We ran r2SCAN+rVV10 on inverse perovskite AuRb₃O and found that its calculated bandgap is 0.2 eV.

We ran r²SCAN on Bi₄La₂O₉ [P1̄, no. 2] and found that its cell volume per atom is 18 A^3/atom.

When Tl3BiO3 [P-1] is calculated with r2SCAN+rVV10, the calculated density is 9.59 g/cm3, the energy above the convex hull of competing phases is 66 meV atom⁻¹ and the crystal binding energy relative to isolated atoms is 3.45 eV/atom.

We ran r²SCAN on a (210) slab of Al₈Cu₆LaTlO₂₄ [Pm3̄, no. 200] (remark: may be polar) and found that its surface energy σ is 1.6 J m-2.

When ilmenite-type TaLiO₃ is calculated with r²SCAN, the bulk modulus B is 93 GPa. Experiment gives TaLiO3 (R3c) a bulk modulus of 125.9 GPa (single crystal, 298 K, constant E, Reuss value from measured single-crystal elastic constants).

When Ga₈TlLi₇Te₁₆ [P4̄, no. 81] is calculated with r²SCAN, the cell volume per atom is 31 A^3/atom.

We ran r2SCAN+rVV10 on Cs2LiLuCl6 [Fm-3m] and found that its net spin moment is 0.0 μB per atom.

We ran r²SCAN on Be₂LiBO₄ [Pc, no. 7] and found that its net spin moment is 0.0 μB per atom.

When a (010) slab of K₃SbO [Cm, no. 8] is calculated with r2SCAN+rVV10, the VBM depth below vacuum is 2.9 eV.

When IrLa₂Si₃ [C222₁, no. 20] is calculated with r2SCAN+rVV10, the net spin moment is 0.0 μB per atom.

We ran GGA-PBEsol on Au₂NbTi₂B₄ [P3̄m1, no. 164] and found that its calculated density is 9.98 g/cm3, its energy above the convex hull of competing phases is 84 meV atom⁻¹ and its density of states at the Fermi level is 0.47 per eV per atom.

When AcLi₆Sb₃ [Immm, no. 71] is calculated with G₀W₀@r2SCAN (with r2SCAN's spin-orbit coupling added), the minimum vertical band gap from one-shot GW with spin-orbit coupling is 1.36 eV and the calculated energy of the minimum direct gap above E_g in G₀W₀ with SO coupling is 0.16 eV.

We ran r2SCAN+rVV10 on In₂PdI₈ [C2/m, no. 12] and found that its calculated density is 4.92 g/cm3, its energy above the convex hull of competing phases is 46 meV atom⁻¹ and its crystal binding energy relative to isolated atoms is 2.42 eV/atom.

We ran r²SCAN on Pt₄HgTe₃ [P3̄m1, no. 164] and found that its calculated density is 12.30 g/cm3, its energy above the convex hull of competing phases is 42 meV atom⁻¹, its crystal binding energy relative to isolated atoms is 4.02 eV/atom and its density of states at the Fermi level is 0.27 per eV per atom.

When the (3-2-12) surface of Lu3As5O12 [R3] is calculated with r²SCAN (remark: may be polar), the surface energy σ is 0.8 J m-2.

We ran r2SCANh on double perovskite RhCuLa₂O₆ and found that its calculated bandgap is 0.6 eV.